Calculations on an aluminum-for-zinc substitution (Al_{Zn}) in SrZnSn (space group P63/mmc) (site fraction 1/8) with DFT-r2SCAN yield a density of states within about 0.4 eV of the Fermi level of 0.311 states/eV per atom.